Simulation summary

Calculations on a surface Hf atom (bonded to 6 O, and to O of the adsorbate; 1.6 Å below the adsorbate-free surface's top heavy atom; one of 2 alike) beside the adsorbed product of the step O-Si(OEt)3* + H2O → O-Si(OH)(OEt)2* + EtOH (earlier: Si(OEt)4 binds at O-H and loses OEt as EtOH) on hydroxylated monoclinic HfO2(-111), with 2.3 terminal OH and 2.3 bridging OH per nm² (coverage 0.76 per nm²) with r²SCAN on r²SCAN+rVV10 geometries (remark: the product may have lower forms) yield a ground-state Bader charge of Hf of 2.67 e and a Hf Bader charge (core-hole state, incl. hole charge) of 2.83 e.
With r2SCAN meta-GGA, we obtain for Cr on Zn's site in wurtzite ZnO [P63mc] (in its lowest form at each charge) (remark: not checked against measurements) a relaxation volume (charge state +2, electron reservoir at the VBM) of 6.1 Å3, a defect relaxation volume in charge state +2 at EF = E_CBM of 9.4 Å3, a strain derivative of the defect formation energy, dE_f/dε, for biaxial tension in the (001) plane, q = +2, EF at the VBM of -87 meV/% and a slope of defect formation energy vs. tensile strain, uniaxial stress along [100], charge +2, Fermi level at the valence band edge of -23 meV/%.